## amorphous InGaZnO$_{4}$ quenched at 3 K/ps, pristine
DFT (r2SCAN) results
remark: such values missed their lab check; a learned potential made the glass
mean size of the quadrupole coupling C_Q of ⁶⁷Zn (highest of 7 quenched samples): 24.0 MHz
scatter (1σ) of the mean size of the quadrupole coupling C_Q of ⁶⁷Zn (over 7 quenched samples): 1.2 MHz
mean size of the quadrupole coupling C_Q of ⁷¹Ga (mean over 7 quenched samples): 15.9 MHz
mean size of the quadrupole coupling C_Q of ⁷¹Ga (lowest of 7 quenched samples): 14.6 MHz
mean size of the quadrupole coupling C_Q of ⁷¹Ga (highest of 7 quenched samples): 17.6 MHz
scatter (1σ) of the mean size of the quadrupole coupling C_Q of ⁷¹Ga (over 7 quenched samples): 1.0 MHz

## reaction CO* → C* + O* on Al-terminated γ-TiAl(110)
optB88-vdW//rev-vdW-DF2 results
remark: not checked against measurements
energy change of the surface reaction, each species adsorbed on its own: -2.11 eV

## amorphous mixed oxide of indium, gallium and zinc in the atomic proportions 3:1:1, In atom (bonded to 6 O; 2.73 Å from the defect) at interstitial H (charge -1; as a hydroxyl; nearest metals In at 2.5 Å, Zn at 2.7 Å, In at 2.7 Å, In at 2.8 Å and In at 3.1 Å)
DFT (r2SCAN) results
remark: not checked against measurements; a learned potential made the glass; it may ionize in a larger cell; metals trap two of the electrons, and in HSE06 such forms are almost never as stable as charge +1; includes a lasting rearrangement of the glass; without the cell's charged background, about 0.2 eV higher per unit of positive charge; with the core hole its sign may differ
initial-state In 1s binding energy relative to the average for indium in the defect-free film: 0.06 eV
ΔE$_{B}$(In 1s, initial state) with respect to the same site in the defect-free cell: -0.10 eV

## WHBr(ads) → WBr(ads) + H(ads) on the W(110) surface
RPBE//rev-vdW-DF2 results
activation energy (E$_{a}$) relative to the adsorbed reactant state: 0.38 eV

## zinc blende AlAs, barium-for-aluminum substitution (BaAl)
DD-RSH-CAM results
Ba–As nearest-neighbour bond length for charge +1: 2.96 Å
off-center distance of the Ba dopant, charge state +1: 1.19 Å
Ba–As nearest-neighbour bond length for charge 0: 2.92 Å
off-center distance of the Ba dopant, charge state 0: 1.03 Å
Ba–As nearest-neighbour bond length for charge -1: 2.94 Å
off-center distance of the Ba dopant, charge state -1: 0.87 Å

## C dangling bond with three Si neighbors and an added Cl atom near the polar 4H-SiC/SiO$_{2}$ interface, C-face (000$\bar{1}$) 4H-SiC under study at interface 2 with SiO$_{2}$, defect depth 0.9 Å in the 4H-SiC
hybrid DFT (HSE06) results
remark: one site in one model
net spin magnetic moment in charge state 0: 0.00 Bohr magnetons
distance from the Cl atom to its nearest bonded neighbor, C, in the 0 charge state: 1.791 Å
IAO atomic charge of Cl for the defect in charge state 0: 0.03 e

## dissociative ionization of gas-phase GaCl$_{2}$(OH$_{2}$) by electron impact to give GaCl(OH$_{2}$)⁺ + Cl + 2e⁻
PBE0-D3(BJ)//ωB97X-D3(BJ) results
remark: not checked against measurements
thermochemical threshold at 0 K: 10.93 eV

## Os [#194], substitutional Hf solute on the Os site at the (0001) deformation fault (I2)
DFT (r2SCAN) results
Bader charge of Hf at the site nearest the fault plane: 1.72 e
d$_{min}$(Hf–X) at the site nearest the fault plane, X = any neighboring atom: 2.766 Å
Bader charge on Hf in the bulk-like region far from the fault: 1.69 e
distance between Hf and its closest neighboring atom, far from the fault: 2.732 Å
relaxation volume Ω$_{rel}$ in the bulk-like region distant from the fault: 5.4 Å³